- monoclinic hafnium oxide (space group P2_1/c), Ni-for-Hf substitution (NiHf), charge -2, spin 1, about C1 symmetry, nucleus: Ni with 4 O at 1.97 to 2.20 Å, part of the defect and with the most spin: DD-PBE0 on HSE06 geometries net spin on the atom (in its Voronoi cell) 1.752 electrons
- gaseous CH3CHNHC(N(CH3)2)NCH(CH3)2: ωB97M-V//ωB97X-D3(BJ) (remark: not checked against measurements) adiabatic ionization energy 5.45 eV
- gaseous Ru(Me-amd)2(CO)2, Me-amd: N,N'-dimethylacetamidinate: PBE0-D3(BJ) dipole moment 4.41 D, HOMO energy -5.48 eV, calculated HOMO-LUMO gap 5.08 eV, zero-point energy 737.0 kJ/mol, standard entropy at 298 K 647 J/(mol K)
- CO/NiAl(110) with mixed Al/Ni termination: rev-vdW-DF2 (remark: this method missed its lab check on binding energies) harmonic free energy of adsorption at 10 Pa (200 °C) -0.14 eV, harmonic free energy of adsorption at 10 Pa (300 °C) 0.08 eV, harmonic free energy of adsorption at 10 Pa (400 °C) 0.31 eV
- one Cu atom on free-standing graphene with a divacancy whose 4 rim atoms are replaced by N and O in turn, where it lands, in a periodic sheet of 70 atoms: r²SCAN+rVV10 work function (on the atom's side) 3.78 eV
- a-GaZnO (Ga:Zn = 2:1), Ga atom (bonded to 5 O; to 4 O without the defect; 2.21 Å from the defect) at an O vacancy holding one H (charge -1; as H on metal; the missing O was bonded to 2 Ga and 1 Zn; nearest metals Ga at 1.4 Å, Zn at 1.5 Å, Ga at 2.1 Å, Zn at 3.1 Å and Ga at 3.3 Å): r²SCAN (remark: such values missed their lab check; a learned potential made the glass; metals trap two of the electrons, and in HSE06 such forms are almost never as stable as charge +1) quadrupole coupling C_Q of ⁷¹Ga -16.4 MHz, field-gradient asymmetry η 0.47
- detachment of a ligand from Ru(acac)3* to form Ru(acac)2* and acac* on the (10-11) facet of ruthenium, acac: acetylacetonate: harmonic transition-state theory on r²SCAN+rVV10//rev-vdW-DF2 (remark: the same calculation in rev-vdW-DF2 missed its lab check on barriers) log10 of the backward rate constant in s⁻¹ (300 °C, per site at unit coverages) 0.0, log10 of the reaction probability per collision from the gas (300 °C) 0.0
- SF6 adsorbed on bare CoSi2(111), ending in a Si-Co-Si trilayer, coverage 0.91 per nm², intact: r²SCAN+rVV10 (remark: at best metastable, as a reacted form is lower in r2SCAN+rVV10) deformation energy of the surface 0.00 eV, deformation energy of the adsorbate 0.00 eV, interaction energy of the deformed adsorbate and surface -0.22 eV, nonlocal dispersion term of the adsorption energy -0.18 eV
- indium gallium zinc oxide (space group R3m), Be-for-In substitution (BeIn), with the pure elements as reservoirs: r²SCAN with HSE06 band edges (remark: not checked against measurements) formation energy with Fermi level in mid gap 1.32 eV, most stable charge with Fermi level in mid gap -1 e
- SiPh(OMe)3 adsorbed on Mo(110), with half a layer of O in threefold hollows (2×1), coverage 0.55 per nm², intact: r²SCAN+rVV10 shortest bond from adsorbate O to surface Mo 2.41 Å, largest change in Si-O bond length on adsorption 0.048 Å, largest change in C-O bond length on adsorption 0.040 Å, largest change in Si-C bond length on adsorption -0.011 Å
- gaseous Cu(NH2)(acac), name: (acetylacetonato)(amido)copper: binary-encounter-Bethe (BEB) theory on Hartree-Fock orbitals with an ωB97M-V threshold (remark: not checked against measurements; its ionization threshold is unsure; Hartree-Fock's electronic state may differ from DFT's) peak total electron-impact ionization cross section 18.6 Å², electron energy at the peak of the ionization cross section 87 eV
- AlF adsorbed on Al/Ir-terminated IrAl(110), 1.02 nm² cell: r²SCAN+rVV10//rev-vdW-DF2 (remark: not checked against measurements; the surface itself rearranges; at best metastable in rev-vdW-DF2) mean adsorption energy per adsorbate (negative if bound) (12.7 per nm²) -3.04 eV
- dissociation of adsorbed SiH2SiH2 into 2 adsorbed SiH2 on the Si-terminated tetragonal MoSi2(112) surface: RPBE//rev-vdW-DF2 (remark: not checked against measurements) reaction energy (each species adsorbed separately) 0.10 eV
- gaseous XeF2, name: xenon difluoride: binary-encounter-Bethe (BEB) theory on Hartree-Fock orbitals with an ωB97M-V threshold (remark: not checked against measurements) peak total electron-impact ionization cross section 6.10 Å², electron energy at the peak of the ionization cross section 95 eV
- Al0.75Sc0.25N (wurtzite), La content 4.17% of cation sites, stress-free, one quasi-random Al34Sc12La2N48 cell: LDA (remark: the same calculation in r2SCAN+rVV10 missed its lab check) optical permittivity perpendicular to c 5.45, optical permittivity along c 5.63
- (Ca, Ta) co-doped layered hexagonal AlN with 25% Ca and 12.5% Ta on the cation sites, layers held flat, stress-free, one quasi-random Al30Ca12Ta6N48 cell: LDA (remark: not checked against measurements) lattice constant a 3.512 Å, lattice constant c 4.291 Å
- a shorted capacitor of tetragonal (P42/nmc) ZrO2 (100) between Si-ended CoSi2(001) electrodes, 8 cation planes thick, clamped to the polar phase's lattice, pseudocubic indices, fourfold axis in the plane along the polar phase's long axis, fluorite-type CoSi2 strained to fit the film, abrupt single-domain model: r²SCAN+rVV10 (remark: the same calculation in HSE06 missed its lab check; the film's middle turned polar) electron barrier (mean of both interfaces) 1.55 eV, hole barrier (mean of both interfaces) 2.85 eV
- bcc potassium: r²SCAN + Boltzmann transport with electron-phonon scattering (remark: this method missed its lab check on Hall coefficients for a constant mean free path) ordinary weak-field Hall coefficient at 295 K (negative if electron-like) -4.79 ×10⁻¹⁰ m³/C, phonon-limited Hall mobility at 295 K 140 cm²/(V s)
- uncovered (100) face of copper, C atom (in C3H9Si; bonded to 3 H and Si; one of 3 alike) of the adsorbed product of the step SiMe3(NMe2) → SiMe3* + NMe2*, coverage 0.99 per nm²: PBEsol ΔSCF on r²SCAN+rVV10 geometries (remark: not checked against measurements; the product may have lower forms) core-level C 1s binding-energy shift (relative to C bonded to 3 H and Si in gaseous SiMe3(NMe2), after adding the adsorbate-free surface's work function) -1.32 eV
- NbCl3(NCO) + Cl channel of gas-phase NbCl4(NCO) dissociation: r²SCAN-D4//ωB97X-D3(BJ) (remark: not checked against measurements) bond dissociation energy at 0 K 3.24 eV
- diamond (carbon), substitutional Cu dopant (CuC), net spin 2 μB at charge -1 and 1 μB at charge -2: HISS (remark: such values missed their lab check) emission width at 0 K (electron capture at charge -1) 0.18 eV, emission width at 0 K (hole capture at charge -2) 0.20 eV
- a 2-atom Ir cluster on bare wurtzite ZnO(10-10), lowest form found, unreacted with the surface: GGA-PBEsol (remark: the same calculation in r2SCAN+rVV10 missed its lab check; rests on an intact structure that is metastable against reacting with the surface) binding energy per atom against isolated adatoms (positive if bound) 1.42 eV, energy to detach one atom as an isolated adatom 2.83 eV, energy per atom relative to the bulk metal 3.89 eV, binding energy per atom against free atoms (positive if bound) 4.49 eV
- the gas-phase dissociative ionization e⁻ + tmeda → (CH3)2NCHCH2N(CH3)2 + H⁺ + 2 e⁻, parent molecule: tetramethylethylenediamine: CCSD(T)//ωB97X-D3(BJ) thermochemical threshold energy at 0 K 17.41 eV
- clean (100) surface of TiN, reaction [C6H5N]H* + TiCl4 → [C6H5N]TiCl3* + HCl at a full inhibitor layer of aniline (bound by aniline → C6H6N* + ½ H2; 4.5 per nm²), less one molecule per cell,, 1.78 nm² cell: r²SCAN+rVV10 (remark: not checked against measurements; a lower path may exist; the top may be a constrained point on the way into the layer) transition-state energy (relative to the separated reactants) -0.15 eV